At the PET-OMAD-S (machine-learned potential) level, Ag2GaBSe4 [No. 82] shows an E_form of -0.24 eV per atom.
At the GGA-PBEsol level, CdAl2Se3Te [No. 1] shows an E_form of -0.68 eV per atom.
According to PET-MAD-S 1.6+D3(BJ) (machine-learned potential), Bi3InS6 [No. 160] has an E_form of -0.58 eV per atom.
According to AM05, HfNb5C3N3 [P3m1] (remark: doubtful: it includes the strain energy of another functional's geometry) has an E_form of -1.04 eV per atom.